First-principles data

Task: estimate the B3LYP-D4/C-PCM with no outer waters result for [Pb(NH3)2(OH)(H2O)]+ in aqueous media (distorted seesaw, singlet).
Answer: shortest bond length from Pb to ammonia 2.501 Å, longest bond length from Pb to ammonia 2.545 Å, Pb–OH distance 2.244 Å and r(Pb–O_water) 2.817 Å